With transition-state theory on optB88-vdW//r²SCAN+rVV10 (no better than guessing on published processes), we obtain for the initial uptake of (ethylcyclopentadienyl)(pyrrolyl)ruthenium after the inhibitor (dimethylamino)trimethylsilane (100 Pa; a layer with a one-molecule gap in each cell wherever it stays, which leaves SiOCH with none) on uncovered Ru(0001) compared with a SiOCH surrogate, methylated amorphous SiO2 carrying 2.8 Si-bound CH3 and 1.4 OH per nm² (under 10 Pa of precursor) (remark: r2SCAN+rVV10 missed its lab check on sticking probabilities; first steps on ideal surfaces, not a film's selectivity; one patch of a glass that a learned potential made; the slab may have a lower form; this approach missed its lab check on selectivity; uptake on Ru(0001) may be too high) a log10 of the uptake rate ratio of Ru(0001) to SiOCH at 150 °C of 10.0, a log10 of the uptake rate ratio of Ru(0001) to SiOCH at 250 °C of 8.2 and a log10 of the uptake rate ratio of Ru(0001) to SiOCH at 350 °C of 7.0.